DFT results

tetragonal InBAs2 (I-42d, no. 122) / r2SCAN+rVV10 / formation energy -0.07 eV per atom
BaAl3O(BO3)3 (P213) / r2SCAN meta-GGA / formation energy -2.98 eV per atom
tetragonal BaIr2B2 (I4/mmm, no. 139) / r2SCAN+rVV10 / formation energy -0.58 eV per atom
tetragonal Ru2ZnSn (P4/mmm, no. 123) / r2SCAN+rVV10 / formation energy -0.02 eV per atom
orthorhombic BaMg2Pd (Cmcm, no. 63) / r2SCAN meta-GGA / formation energy -0.43 eV per atom
δ1-MoN / r2SCAN meta-GGA / formation energy -0.41 eV per atom; vs experiment: MoN (phase not stated): formation enthalpy -70 kJ/mol
trigonal La2SnO (P3121, no. 152) / r2SCAN meta-GGA / formation energy -2.02 eV per atom
NaNb8In (Pmma) / r2SCAN+rVV10 / formation energy 0.05 eV per atom